Within Boltzmann equation in r²SCAN+U+rVV10, with Ba's mass set to 40, hexagonal perovskite BaNiO₃ (temperature: 300, mass of: Ba, mass: 40.0) is found to have a directionally averaged κL at 300 K from the r2SCAN+U phonon BTE with one element's mass altered of 13.53 W m⁻¹ K⁻¹, a lattice thermal conductivity along the most conductive direction at 300 K from the Boltzmann transport equation (r2SCAN+U, atomic mass of one element changed) of 32.37 W m⁻¹ K⁻¹, a minimum over directions of the lattice thermal conductivity κl at 300 K from r2SCAN+U Boltzmann transport with mass substitution on one element of 4.12 W m⁻¹ K⁻¹, a ratio of κph in the most conductive direction to that in the least conductive at 300 K with one element assigned a different mass (BTE, r2SCAN with Hubbard U) of 7.86, an isotopically pure κ_lat at 300 K (orientational average, phonon BTE, r²SCAN+U, mass substitution on one element) of 14.13 W m⁻¹ K⁻¹ and a r2SCAN+U BTE mode-averaged phonon linewidth normalized by frequency at 300 K with mass substitution on one element of 1.63 %.
V₂SiO₄ in #227 (temperature: 300, mass of: Si, mass: 72.6) was studied in Boltzmann equation in r²SCAN+U, with Si's mass set to 72.6 (remark: without scattering by spins), where its directionally averaged κL at 300 K from the r2SCAN+U phonon BTE with one element's mass altered equals 35.58 W m⁻¹ K⁻¹, its lattice thermal conductivity along the most conductive direction at 300 K from the Boltzmann transport equation (r2SCAN+U, atomic mass of one element changed) equals 35.58 W m⁻¹ K⁻¹, its minimum over directions of the lattice thermal conductivity κl at 300 K from r2SCAN+U Boltzmann transport with mass substitution on one element equals 35.58 W m⁻¹ K⁻¹, its ratio of κph in the most conductive direction to that in the least conductive at 300 K with one element assigned a different mass (BTE, r2SCAN with Hubbard U) equals 1.00, its isotopically pure κ_lat at 300 K (orientational average, phonon BTE, r²SCAN+U, mass substitution on one element) equals 35.81 W m⁻¹ K⁻¹ and its a-axis lattice thermal conductivity at 300 K (BTE, r2SCAN+U, atomic mass of one element modified) equals 35.58 W m⁻¹ K⁻¹.
MgNiO₂ in #123 (temperature: 300, grain: 20, mass of: Mg, mass: 58.7) was studied in Boltzmann equation in r²SCAN+U, with Mg's mass set to 58.7 (remark: without scattering by spins), where its directionally averaged κL at 300 K from the r2SCAN+U phonon BTE with one element's mass altered equals 38.26 W m⁻¹ K⁻¹, its lattice thermal conductivity along the most conductive direction at 300 K from the Boltzmann transport equation (r2SCAN+U, atomic mass of one element changed) equals 39.65 W m⁻¹ K⁻¹, its minimum over directions of the lattice thermal conductivity κl at 300 K from r2SCAN+U Boltzmann transport with mass substitution on one element equals 35.47 W m⁻¹ K⁻¹, its ratio of κph in the most conductive direction to that in the least conductive at 300 K with one element assigned a different mass (BTE, r2SCAN with Hubbard U) equals 1.12, its isotopically pure κ_lat at 300 K (orientational average, phonon BTE, r²SCAN+U, mass substitution on one element) equals 39.79 W m⁻¹ K⁻¹ and its a-axis lattice thermal conductivity at 300 K (BTE, r2SCAN+U, atomic mass of one element modified) equals 39.65 W m⁻¹ K⁻¹.